First-principles data

PET-OMAD-S (machine-learned potential) gives a free-standing 2D crystal of SnMgS₂ (uniaxial strain ε_xx = +1%, x ∥ shortest lattice vector) an energy relative to the unstrained cell of 0.209 meV/atom and a uniaxial stress, positive in tension of 0.218 N/m. GGA-PBE predicts that rhombohedral GaInO₃ (R3̄) (uniaxial strain ε = -1.6% along [11̄00]) has an energy relative to the unstrained cell of 2.099 meV/atom. PET-OMAD-S+D3(BJ) (machine-learned potential) gives monoclinic BiSbSeTe₂ (C2/m) (+0.8% equibiaxial strain in (100)) an energy relative to the unstrained cell of 0.536 meV/atom and a mean in-plane stress, positive in tension of 0.375 GPa. PET-OMat-S+D3(BJ) (machine-learned potential) gives tetragonal ordered HfSn₀.₂₅Ge₀.₂₅Si₀.₅O₄ (P4̄m2) (-0.75% equibiaxial strain in (001)) an energy relative to the unstrained cell of 1.454 meV/atom and a mean in-plane stress, positive in tension of -2.742 GPa. PET-OMAD-S (machine-learned potential) predicts that tetragonal GeSi₂ (I4̄m2) (uniaxial strain ε = -1% along [001]) has an energy relative to the unstrained cell of 0.593 meV/atom and a uniaxial stress, positive in tension of -0.893 GPa. bond-order (force field) gives 2H-gallium(III) arsenide (+6.75% shear, axes [112̄0] and [11̄00]) an energy relative to the unstrained cell of 13.21 meV/atom and a shear stress of 2.749 GPa. SevenNet-0 (machine-learned potential) predicts that rhombohedral FeCrO₃ (R3c) (+2% equibiaxial strain in (0001)) has an energy relative to the unstrained cell of 6.679 meV/atom and a mean in-plane stress, positive in tension of 5.116 GPa. DFT-LDA predicts that monoclinic ordered Sn₀.₃₇₅Si₀.₆₂₅ (C2/c) (-3.6% strain along [100], no Poisson relaxation) has an energy relative to the unstrained cell of 14.70 meV/atom and a uniaxial stress, positive in tension of -5.620 GPa. PBE+D3(BJ) predicts that Sn2SSe3 (P3m1) (+2% biaxial strain in the (0001) plane, other dimensions held) has an energy relative to the unstrained cell of 8.102 meV/atom and a mean in-plane stress, positive in tension of 2.503 GPa. EAM (force field) gives TiAl2 (Cmmm) (-1.2% biaxial strain in the (001) plane) an energy relative to the unstrained cell of 2.868 meV/atom and a mean in-plane stress, positive in tension of -2.367 GPa. PET-OMat-S (machine-learned potential) predicts that a free-standing 2D crystal of ReMo₃S₈ (in-plane strain: +2%, biaxial) has an energy relative to the unstrained cell of 10.28 meV/atom and a mean in-plane stress, positive in tension of 2.724 N/m. MACE-MPA-0 (machine-learned potential) predicts that Nb3TiO8 (Cmmm) (-1.5% uniaxial strain along [010]) has an energy relative to the unstrained cell of 2.810 meV/atom and a uniaxial stress, positive in tension of -5.049 GPa. MACE-MPA-0 (machine-learned potential) gives rhombohedral SnPbMg₂Li₄ (R3̄m) (uniaxial strain ε = -3% along [0001]) an energy relative to the unstrained cell of 4.296 meV/atom and a uniaxial stress, positive in tension of -2.534 GPa. GGA-PBEsol gives tetragonal Al₂YLaO₆ (I4̄2m) (uniaxial strain ε = -1.6% along [100]) an energy relative to the unstrained cell of 2.706 meV/atom and a uniaxial stress, positive in tension of -5.127 GPa. GGA-PBEsol predicts that Cd4ZnO5 (R-3m) (+1.6% biaxial strain in the (0001) plane) has an energy relative to the unstrained cell of 3.844 meV/atom and a mean in-plane stress, positive in tension of 3.218 GPa. GGA-PBEsol gives orthorhombic ordered Hf₀.₂₅Zr₀.₅Ti₀.₂₅O₂ (C222) (-3% equibiaxial strain in (001)) an energy relative to the unstrained cell of 14.26 meV/atom and a mean in-plane stress, positive in tension of -5.629 GPa.